| Crystal | Space group | System | Method | Result | measured |
|---|---|---|---|---|---|
| Pd₄GeSi₃ | Pm | - | PBE | average of the 10 shortest interatomic distances from the Pd site 2.705 Å | - |
| K₂TaNbO₆ | R3m | -0.75% (0001) biaxial strain | HSE06 | calculated E_g^dir 3.544 eV | - |
| TaSiGe₂ | P3m1 | - | PBEsol | near-Fermi-level density of states (DOS, window half-width ≈ 0.4 eV) 0.590 states/eV per atom | - |
| FeCo₂Pt₄ | R3̄m | - | PBEsol | magnetization M 1.12 μ_B/atom | - |
| HfTi4N5 | R-3m | -2% biaxial strain in the (0001) plane | PBEsol | atomic volume 9.5 Å^3/atom | - |
| SiGe | Pmm2 | - | r2SCAN | theoretical density 3.917 g/cm³; mean distance to the closest neighbouring atom 2.388 Å; lattice parameter a 3.924 Å; lattice parameter b 7.846 Å; lattice constant c 5.547 Å; average of the 4 shortest interatomic distances from the Ge site 2.421 Å | - |
| Sn2ZnO3 | C2/m | +3% biaxial strain in the (001) plane | PBEsol | calculated E_gap 1.33 eV | - |
| A-type La₂O₃ | - | - | LAK | calculated E_g^dir 4.436 eV | La2O3 (C-form, Ia-3): optical gap 5.6 eV (film, onset of strong absorption, UV absorption edge) |
| wurtzite GaAs | P63mc | - | PBEsol | calculated E_g^dir 0.386 eV | GaAs (F-43m): band gap 1.43 eV (bulk) |
| Li₆HgO₄ | P4₂/nmc | - | MACE-MPA-0 (machine-learned potential) | frequency of the lowest Γ-point optical mode (negative values denote imaginary frequencies) -68.02 cm^-1 | - |
| Mn₂NiZnAl₄ | Pmmm | - | PBE | lattice parameter a 2.808 Å; lattice parameter b 5.613 Å; lattice constant c 6.777 Å; theoretical density 5.315 g/cm³; mean distance to the closest neighbouring atom 2.588 Å; distance from manganese to the closest atom in its first coordination shell 2.565 Å | - |
| Cu₂NBr | C2 | in the Cu₂NCl lattice | r2SCAN+D3(BJ) | near-Fermi-level density of states (DOS, window half-width ≈ 0.2 eV) 0.408 states/eV per atom; mean Fermi speed 4.296 10⁵ m/s | - |